Simulation summary

| compound | space group | system | theory | remark | result |
|---|---|---|---|---|---|
| gas-phase silylation reaction TaF5 + SiH4 → Ta(SiH3)F4 + HF | - | - | CCSD(T)//ωB97X-D3(BJ) | not checked against measurements; its basis overbinds saddles with such heavy atoms, so the barrier is probably too low | ΔH‡ (298 K, singlet path, vs. separated reactants) 185.8 kJ mol⁻¹ |
| α-cristobalite SiO2(101) with 2.4 OSiMe3 and 2.4 OH per nm² | - | etch step (*O)Si(CH3)3 + HBr(g) → (*O)SiBr(CH3)2 + CH4(g) (HBr replacing CH3), 1.63 nm² cell | r²SCAN+rVV10 | - | bond length of the newly formed Si–Br bond in the product state 2.24 Å |
| Si4O5N2/Si(001) | - | interstitial H (charge -1; 0.7 Å into the Si from the interface; nearest its centre are H at 0.0 Å, Si at 1.6 Å and Si at 2.7 Å) in a stack | PBEsol on HSE06 geometries | atoms' shifts narrowly missed their lab check; one small model of the interface | initial-state ΔBE(Si 2p) due to the defect (single atom, lower ΔBE of 2 site types 3.6 Å from defect center) -0.28 eV; defect-induced Si 2p XPS binding energy shift in the initial-state approximation for the one atom of the higher-valued of 2 types located 3.6 Å from the center of the defect -0.20 eV; defect-induced initial-state Si 2p CLS of a single atom at 3.8 Å from the centre of the defect -0.31 eV; defect-induced initial-state N 1s CLS of a single atom at 3.9 Å from the centre of the defect -0.23 eV |
| ordered Sc0.125Al0.875N | Cm, No. 8 | Y replacing Sc (Y_Sc), atomically ordered alloy | DD-RSH-CAM | - | no-phonon line energy for electron trapping by the defect in charge state +1 4.96 eV; relaxation energy for electron capture in charge state +1 0.86 eV; average phonon energy for electron capture in charge state +1 71 meV; lower limit on the Huang–Rhys factor for electron capture by a center of charge +1 12.1; classical electron capture barrier for charge state +1 4.88 eV; emission peak energy for radiative electron capture in charge state +1 4.10 eV |
| regular Hf atom (as a self-trapping site) near the interface of amorphous HfO2 on amorphous SiO2 | - | site in the amorphous HfO2 film, 1.7 Å off interface 1, CN = 6 (O) | r²SCAN | one site in one model; the glass itself may hold the carrier; the same calculation in HSE06 missed its lab check | (0/-1) charge transition level above the VBM of amorphous HfO2 4.28 eV |
| hydrogen interstitial in the subsurface region of Mo(110) | - | adsorbate density 14.3 H nm⁻² (8/cell), lowest-energy subsurface position of the weakest-bound atom for depths down to 2.15 Å, remaining adsorbates on the surface | rev-vdW-DF2 | - | maximum displacement of a substrate atom due to all H atoms in the supercell 0.16 Å; total host strain energy E_strain from all H atoms in the cell 0.47 eV |
| bare Ru(0001) | - | reaction [C6H17N2Si]* + TiCl4 → Cl* + [C6H17N2Si]TiCl3* at a full inhibitor layer of bis(dimethylamino)dimethylsilane (bound by SiMe2(NMe2)2 → SiC6H17N2* + ½ H2; 1.9 per nm²), 1.57 nm² cell, gas at 10 Pa | transition-state theory on r²SCAN+rVV10 | not checked against measurements; from a constrained structure, not a true saddle; the adsorbed precursor is ionized, so this holds only at about one per cell; with estimated vibrations | log10 of the prefactor of the reaction from the adsorbed state in s⁻¹ at 250 °C 12.7; log10(k/s⁻¹) from the adsorbed state at 250 °C 9.0 |
| *CF2O → *CFO + *F over Ir(111) | - | - | r²SCAN+rVV10//rev-vdW-DF2 | the same calculation in rev-vdW-DF2 missed its lab check | activation energy from the adsorbed reactant 0.09 eV; transition-state energy relative to the gas-phase reactant -0.69 eV |
| low-density non-crystalline InGaZnO4 (mass density 5.53 g/cm³) | - | O atom (bonded to 2 In and 1 Zn; to 3 In and 1 Zn without the defect; 2.39 Å from the defect) at an O vacancy holding one H (charge -1; as H on metal; the missing O was bonded to 3 In and 1 Ga; nearest metals Ga at 2.0 Å, In at 2.2 Å, In at 2.3 Å, In at 2.7 Å and In at 3.0 Å) | LAK on r²SCAN geometries | such values missed their lab check; a learned potential made the glass; metals trap two of the electrons, and in HSE06 such forms are almost never as stable as charge +1 | NQCC C_Q for ¹⁷O 2.81 MHz |
| adsorption structure of SiH2Cl2 on bare, non-hydroxylated α-Al2O3(0001) | - | coverage 0.73 per nm², reacted: split into SiH2 (on O) and 2 × Cl (on Al), 2 Si-Cl bonds opened | RPBE-D3//r²SCAN+rVV10 | not checked against measurements; other products may be lower | E_ads for reactive adsorption from the gas phase (negative if exothermic) -2.89 eV |
| PSG with a 1:8 P:Si atomic ratio (modeled as Si32P4O74) | - | one Ne atom, guest stationary in the most stable position of one cell, its centre 3.08 Å from the nearest atom of the empty glass, nearest guest–host pair Ne–O at 3.09 Å | r²SCAN+rVV10 | the glass is a bond-switching model | ω_harm of the guest (highest mode, fixed host) 60 cm⁻¹; 2nd highest harmonic frequency of the guest (host atoms fixed) 40 cm⁻¹; 3rd highest harmonic vibrational wavenumber of the guest in the rigid glass 40 cm⁻¹ |
| reaction Al(CH3CH(CH2)CH3)(Me-amd)* → Al(CH3CH(CH2)CH3)* + Me-amd* on Al-terminated RuAl(100) | - | Me-amd: N,N'-dimethylacetamidinate | harmonic transition-state theory on RPBE//rev-vdW-DF2 | a lower minimum than the products' lies just after the saddle | lg(k_rev/s⁻¹) at 300 °C, site-normalised, unit coverages 8.6 |
| amorphous indium gallium zinc oxide with an atomic ratio of In:Ga:Zn = 1:1:4 | - | Ga atom (neighbours O at 1.82, 1.85, 1.91 and 1.92 Å; nearest metal Zn at 2.96 Å), no defects, quench #3 | LAK ΔSCF on r²SCAN geometries | not checked against measurements; a learned potential made the glass | Ga 2p chemical shift in binding energy, referenced to the average of all Ga sites in the defect-free film 0.15 eV |
| Ti-Al compound TiAl3 | I4/mmm, No. 139 | Si diffusion by exchange with a vacancy, replacing aluminum, with an aluminum-site vacancy as its partner | RPBE on r²SCAN geometries | the same calculation in r2SCAN missed its lab check; an upper bound | activation energy of diffusion at a fixed vacancy concentration 0.86 eV |
| amorphous indium gallium zinc oxide with an atomic ratio of In:Ga:Zn = 5:1:3 | - | O atom (bonded to 3 In; 3.06 Å from the defect) at interstitial H (charge -1; as H on metal; nearest metals Zn at 1.7 Å, In at 1.9 Å, In at 2.9 Å, Zn at 3.1 Å and In at 3.5 Å) | r²SCAN | such values missed their lab check; a learned potential made the glass; usually not the lowest form at this charge; includes a lasting rearrangement of the glass | NQCC C_Q for ¹⁷O 6.12 MHz; ηQ 0.42 |
| F⁻ attack on a Si(OH)F2-OSi(OH)3 cluster representing SiO2 with Si–O bond rupture in aqueous medium | - | associative pathway, 3 additional explicit waters, etchant concentration 1 mol/L | ωB97M-V/C-PCM//B3LYP-D4 | this method missed its lab check | Gibbs free energy change from the separated reactants to the product complex at 25 °C -24.5 kJ mol⁻¹ |
| amorphous HfO2 with 6.7 OH per nm² | - | (cyclopentadienyl)tris(dimethylamido)hafnium adsorbed on a full inhibitor layer of butanoic acid (bound by nPrCOOH + OH* → C4H7O2* + H2O; 5.0 per nm²), less one molecule per cell,, 1.19 nm² cell | r²SCAN+rVV10 | not checked against measurements; one patch of a glass that a learned potential made | energy of molecular adsorption, with negative values meaning bound -0.98 eV |
| Os | P6_3/mmc, No. 194 | freestanding [2-1-10]-oriented nanowire, 2.12 nm in diameter,, 69-atom repeat unit, axial transport at 300 K | PBEsol on rescaled r²SCAN geometries | not checked against measurements; the k-mesh may miscount a channel | ballistic conductance at E − EF = -0.2 eV 54.1 G₀; ballistic conductance at E − EF = -0.1 eV 55.2 G₀; ballistic conductance at E − EF = +0.1 eV 55.4 G₀; ballistic conductance at E − EF = +0.2 eV 56.0 G₀ |
| beta-YAl3 | R-3m | r2SCAN structure | r²SCAN + spin-orbit coupling + Boltzmann transport with a constant mean free path | the same calculation in r2SCAN missed its lab check; the mean Hall coefficient's sign depends on the scattering that is assumed | 295 K ordinary Hall coeff. (low field, B along a, − for electrons, + for holes) 3.07 ×10⁻¹⁰ m³/C; normal Hall coefficient at 295 K in a weak magnetic field parallel to c (negative for n-type conduction) -5.79 ×10⁻¹⁰ m³/C; ordinary Hall coefficient R0 in the weak-field limit at 295 K, averaged over directions (negative for electron-like carriers) 0.119 ×10⁻¹⁰ m³/C |
| O vacancy near the interface of orthorhombic Hf0.5Zr0.5O2(100) on amorphous SiO2 | - | 0.3 Å into the orthorhombic Hf0.5Zr0.5O2 from interface 1, total charge 0, reaction: the O vacancy + H2 → 2 H on its cations | HSE06 | one path at one site in one model; the bonds that change differ from those named; the reactants have a lower arrangement; not checked against measurements | forward activation energy 0.91 eV; total-energy change from initial to final state -0.81 eV |
| m-ZrO2(-111) hydroxylated with 4.5 bridging OH nm⁻² | - | reaction Zr(NMe2)4 → Zr(NMe2)3* + NMe2* (Zr(NMe2)4 = tetrakis(dimethylamido)zirconium) at a full inhibitor layer of acetic acid (bound by AcOH + OH* → C2H3O2* + H2O; 4.5 per nm²), less one molecule per cell,, 1.33 nm² surface unit cell | HSE06-D3(BJ)//r²SCAN+rVV10 | not checked against measurements; from a constrained structure, not a true saddle | transition-state level, with the zero of energy at the separated reactants -0.17 eV; barrier height measured from the adsorbed state 0.96 eV; transition-state destabilization by the inhibitor (positive if raised), inhibited minus uninhibited surface at their respective best sites 1.78 eV |
| hexagonal BN | - | C replacing N (C_N), at the measured lattice, charge 0, spin 1/2, about D3h symmetry, nucleus: C with 3 B at 1.51 Å, part of the defect and with the most spin | r²SCAN on HSE06 geometries | in a test radical the isotropic part was over 25% off the all-electron value | isotropic ¹³C hyperfine coupling constant 66.7 MHz; dipolar ¹³C hyperfine coupling constant T (A∥ = a_iso + 2T) 54.8 MHz |
| gas-phase reaction BH2N(CH3)2 → BH2N(CH2)(CH3) + H | - | - | RPBE//PBE0-D3(BJ) | not checked against measurements | molar reaction enthalpy at 298 K 361.0 kJ mol⁻¹ |
| amorphous Si3N4, surface groups: 4.3 NH2/nm² + 4.3 NH/nm² | - | reaction N-H* + ZrCp(NMe2)3 → N-Zr(C5H5)(NMe2)2* + HNMe2 (ZrCp(NMe2)3 = (cyclopentadienyl)tris(dimethylamido)zirconium), 1.16 nm² periodic slab, gas held at 10 Pa | transition-state theory on optB88-vdW//r²SCAN+rVV10 | r2SCAN+rVV10 missed its lab check on sticking probabilities; its edge-sharing tetrahedra may be unusually reactive; one patch of a glass that a learned potential made; the slab has a lower form | Arrhenius activation energy Ea with the adsorbed state as initial state, T = 250 °C 0.47 eV; log10(k/s⁻¹) from the adsorbed state at 250 °C 6.3; base-10 logarithm of the reverse rate coefficient in s⁻¹ at 250 °C 10.1; base-10 logarithm of the reactive sticking coefficient, 250 °C -1.3 |
| gallium zinc oxide (amorphous, 1 Ga per 2 Zn) | - | O atom (bonded to 1 Ga and 3 Zn; 3.18 Å from the defect) at an O vacancy holding one H (charge -1; as H on metal; the missing O was bonded to 4 Zn; nearest metals Zn at 1.6 Å, Zn at 1.8 Å, Zn at 1.9 Å, Zn at 2.1 Å and Zn at 2.9 Å) | HSE06 on r²SCAN geometries | such values missed their lab check; a learned potential made the glass; it may ionize in a larger cell; metals trap two of the electrons, and in HSE06 such forms are almost never as stable as charge +1; the sign means little, as η is near 1 | NQCC C_Q for ¹⁷O 3.24 MHz |
| P substituting for Ti at the (113) twin boundary in C54 TiSi2 | - | substituting on the most compressed Ti site, one solute atom per 0.72 nm², with a the shortest axis and c the longest | r²SCAN | not checked against measurements; the solute relaxes over 1 Å off that site | segregation energy from substitutional solution in the TiSi2 bulk (negative when the solute is bound) -1.14 eV |
| intermediate complex in the ligand exchange Hf(CH3O)4 + BH3 → HfH(CH3O)3 + BH2OCH3 in the gas phase | - | singlet state, after bond formation but before bond cleavage | ωB97X-D3(BJ) | - | r(Hf–O) of the scissile bond 2.19 Å; Mayer bond order of the Hf–O bond broken in the reaction 0.44; r(B–H) of the scissile bond 1.25 Å; Mayer bond order of the B–H bond broken in the reaction 0.76; separation of the hafnium and hydrogen atoms between which the reaction forms a bond 2.24 Å; Mayer bond order (MBO) of the Hf–H bond created during the reaction 0.20 |
| dissociation of adsorbed SiI2N(C(CH3)(NCH(CH3)2))(CH(CH3)2) into adsorbed iPr-amd and adsorbed SiI2 on Ni/Si-terminated NiSi(111) | - | iPr-amd: N,N'-diisopropylacetamidinate | r²SCAN+rVV10//rev-vdW-DF2 | not checked against measurements; the surface itself rearranges; a bond is so stretched that an adsorbate may be little more than its pieces | ΔE of reaction with adsorbates at infinite separation -1.02 eV |
| SiO2/Si(001) | - | Si dangling bond (backed by three Si, a model of the Pb1 centre) (charge 0; spin moment 1 μB; 0.7 Å into the Si from the interface; nearest its centre are Si at 0.0 Å, Si at 2.3 Å and Si at 2.3 Å) in a stack | PBEsol on HSE06 geometries | atoms' shifts narrowly missed their lab check; one small model of the interface | defect-induced initial-state Si 2p CLS of a single atom at 0.0 Å from the centre of the defect 0.20 eV; initial-state ΔBE(Si 2p) due to the defect (avg. of 2 atoms, 2.3 Å from defect center) 0.06 eV; defect-induced initial-state Si 2p CLS of a single atom at 2.4 Å from the centre of the defect 0.01 eV; defect-induced initial-state O 1s CLS of a single atom at 3.3 Å from the centre of the defect 0.02 eV; initial-state ΔBE(O 1s) due to the defect (avg. of 2 atoms, 3.4 Å from defect center) 0.00 eV; defect-induced initial-state Si 2p CLS of a single atom at 3.5 Å from the centre of the defect 0.03 eV |
| surface reaction RhF6(ads) + Si(ads) → RhF5(ads) + SiF(ads) on Rh(111) | - | - | r²SCAN+rVV10//rev-vdW-DF2 | the same calculation in rev-vdW-DF2 missed its lab check; the energy of spin polarization is rev-vdW-DF2's; the slab's lower magnetic state isn't used; the top lies below the separated reactants or products | ΔE‡ from the separately adsorbed reactants -0.01 eV |
| [CoCl(OH)(H2O)4]⁺(aq) | - | singlet with an octahedral ligand arrangement | B3LYP-D4/C-PCM with no outer waters | a closed shell was kept, though an open one is lower; a species may have a lower form | max. harmonic vib. freq. 3788 cm⁻¹ |
| an O vacancy with 2 N in place of 2 O beside it near the interface of amorphous HfO2 on amorphous In3GaZn2O8 | - | 0.5 Å into the amorphous In3GaZn2O8 from interface 1 | HSE06 | one site in one model; a metastable level; the glass itself may hold the carrier; this method missed its lab check | (+1/0) charge transition level above the VBM of amorphous In3GaZn2O8 1.46 eV; (-1/-2) charge transition level above the VBM of amorphous In3GaZn2O8 2.14 eV |